We ran r²SCAN on LaTiTaO<sub>6</sub> (Pna2<sub>1</sub>, No. 33) and found that its ρ is 6.81 g/cc, its E<sub>compound</sub> − E<sub>competing</sub> phases is -20 meV per atom and its crystal binding energy relative to isolated atoms is 7.19 eV atom⁻¹. We ran r²SCAN on ordered Hf<sub>0.125</sub>Ti<sub>0.875</sub>V<sub>2</sub>O<sub>7</sub> (R-3, No. 148) and found that its ρ is 2.97 g/cc, its E<sub>compound</sub> − E<sub>competing</sub> phases is 0 meV per atom and its crystal binding energy relative to isolated atoms is 6.18 eV atom⁻¹. We ran r²SCAN on AlTi3N2 (P63/mmc) and found that its ρ is 4.64 g/cc, its E<sub>compound</sub> − E<sub>competing</sub> phases is 15 meV per atom, its crystal binding energy relative to isolated atoms is 6.04 eV atom⁻¹ and its D(E<sub>F</sub>) is 0.49 per eV per atom. We ran HSE on TbMoB<sub>4</sub> (Pbam, No. 55) and found that its ρ is 7.85 g/cc and its E<sub>compound</sub> − E<sub>competing</sub> phases is -51 meV per atom. When Li<sub>2</sub>MgSi (P-43m, No. 215) is calculated with r²SCAN, the ρ is 1.72 g/cc, the E<sub>compound</sub> − E<sub>competing</sub> phases is 7 meV per atom and the crystal binding energy relative to isolated atoms is 2.66 eV atom⁻¹. When TbAlSi<sub>2</sub>O<sub>7</sub> (P2<sub>1</sub>/c, No. 14) is calculated with r²SCAN+rVV10, the ρ is 5.00 g/cc and the E<sub>compound</sub> − E<sub>competing</sub> phases is -9 meV per atom. When KPb31Se32 (Pm-3m) is calculated with r²SCAN+rVV10, the ρ is 8.07 g/cc, the E<sub>compound</sub> − E<sub>competing</sub> phases is 3 meV per atom, the crystal binding energy relative to isolated atoms is 3.55 eV atom⁻¹ and the D(E<sub>F</sub>) is 0.14 per eV per atom. When FeNiPt2 (P4/mmm) is calculated with r²SCAN, the ρ is 15.49 g/cc, the E<sub>compound</sub> − E<sub>competing</sub> phases is -25 meV per atom, the crystal binding energy relative to isolated atoms is 5.47 eV atom⁻¹ and the D(E<sub>F</sub>) is 0.54 per eV per atom. Experimentally, FeNiPt2 (P4/mmm) has a density of 15.39 g/cm³ (ferronickelplatinum, calculated from X-ray cell). When 2H-NbS2 (P63/mmc) is calculated with r²SCAN+rVV10, the ρ is 4.45 g/cc and the E<sub>compound</sub> − E<sub>competing</sub> phases is -2 meV per atom. Experimentally, it has a density of 4.41 g/cm³ (hexagonal). When Rb<sub>16</sub>K<sub>7</sub>InRh<sub>8</sub>Cl<sub>48</sub> (P-3m1, No. 164) is calculated with r²SCAN, the ρ is 2.69 g/cc, the E<sub>compound</sub> − E<sub>competing</sub> phases is 35 meV per atom and the crystal binding energy relative to isolated atoms is 3.27 eV atom⁻¹. When ScCo<sub>2</sub>GeC (Cmcm, No. 63) is calculated with r²SCAN, the ρ is 6.59 g/cc, the E<sub>compound</sub> − E<sub>competing</sub> phases is 20 meV per atom, the crystal binding energy relative to isolated atoms is 5.39 eV atom⁻¹ and the D(E<sub>F</sub>) is 0.32 per eV per atom. When In<sub>2</sub>CrTe<sub>4</sub> (P-3m1, No. 164) is calculated with optB86b-vdW, the ρ is 5.74 g/cc, the E<sub>compound</sub> − E<sub>competing</sub> phases is 57 meV per atom and the D(E<sub>F</sub>) is 0.36 per eV per atom.